CaMgAsCl (R-3m) was studied in PET-OMAD-S+D3(BJ) (machine-learned potential), where its formation enthalpy equals -1.55 eV/atom.
Within WC, K3BAsP (Cc) is found to have an electron effective mass of 0.63 m₀.
Within HSEsol, the rubidium sodium indium silicide RbNaIn2Si2 (P4mm) (fixed KNaIn2Si2 cell) is found to have a density of states within about 0.2 eV of the Fermi energy of 0.122 states/eV per atom.
VS (Pnma) (+0.5% biaxial strain in the (001) plane) was studied in HSE06 hybrid DFT, where its density of states within about 0.2 eV of the Fermi energy equals 0.389 states/eV per atom, its strain energy equals 0.558 meV per atom and its direction-averaged in-plane stress σip (positive for tension) equals 1.431 GPa.
Within DFT (PBEsol), La6Al3ZnCd2 intermetallic (Cmmm) is found to have a V/N of 26.9 Å3/atom.
Within PET-MAD-S 1.6 (machine-learned potential), In4AlP4Sb (R3m) is found to have a formation enthalpy of -0.36 eV/atom.
Within r²SCAN+rVV10, the cesium silver cadmium oxide CsAgCdO2 (C2/m) is found to have a directionally averaged hole effective mass (harmonic mean) of 1.485 m₀.
Within HLE16, Al3AsSb2 (I-4m2) is found to have an electron effective mass of 0.11 m₀.
Within r2SCAN meta-GGA, the tantalum cobalt phosphide Ta4CoP (I422) is found to have a formation enthalpy of -0.59 eV/atom.
Within DFT (PBEsol), V3CN2 (Immm) is found to have a minimum optical phonon frequency ω_min at the Γ point (imaginary modes negative) of 113.5 cm-1.
WMoTe4 (R3m) was studied in PBEsol+DMFT, where its max. long-lived d moment (PM state) equals 0.049 μB and its highest instantaneous on-site magnetic moment of the d electrons equals 1.785 μB.
Within r2SCAN meta-GGA, KRb3Cl4F4 (Amm2) (under +1.8% shear between [001] and [100]) (remark: without LO-TO splitting) is found to have an ω_max(Γ) of 428 cm-1.
Within DFT-LDA, the strontium copper iron boride SrCuFeB2 (I-4m2) is found to have a magnetic moment of 0.00 μB per atom.
Within HSE06 hybrid DFT, Mg2Cd2Te3S (Pm) is found to have a calculated band gap of 2.25 eV.
SnGe4C (I-4m2) (ε_biax = +1.5% in the (001) plane) was studied in HSE06 hybrid DFT (remark: doubtful: the average over energy may be far from the value at the Fermi level itself, and can even change the other way), where its density of states within about 0.2 eV of the Fermi energy equals 0.072 states/eV per atom.
iridarsenite (IrAs2) (P2_1/c) was studied in r2SCAN meta-GGA (remark: without LO-TO splitting), where its ω_max(Γ) equals 318 cm-1.